DFT results

r2SCAN meta-GGA gives Gd2CI in P63/mmc a shear modulus μ of 44.8 GPa, a modulus of elasticity in tension of 110 GPa, a transverse contraction ratio of 0.23, a density of 7.98 g/cm^3, an inverse volume compressibility of 66.4 GPa and a universal anisotropy factor AU of 0.05. r²SCAN+rVV10 predicts that HfSe5 in Cmcm has a shear modulus μ of 15.4 GPa, a modulus of elasticity in tension of 39.7 GPa, a transverse contraction ratio of 0.29, a density of 6.10 g/cm^3, an inverse volume compressibility of 25.4 GPa and a universal anisotropy factor AU of 12.